{"compound": "Sc2SeS2", "space_group": "Immm", "method": "G0W0 from r²SCAN (with r²SCAN's spin-orbit coupling added)", "calculated spin-orbit-corrected G0W0 minimum direct gap [eV]": 3.03, "calculated difference between the direct and fundamental band gaps (G0W0+SOC) [eV]": 0.49}
{"compound": "Li7I8", "space_group": "C2/m", "method": "G0W0 from r²SCAN (with r²SCAN's spin-orbit coupling added)", "calculated spin-orbit-corrected G0W0 minimum direct gap [eV]": 3.81, "calculated difference between the direct and fundamental band gaps (G0W0+SOC) [eV]": 0.40}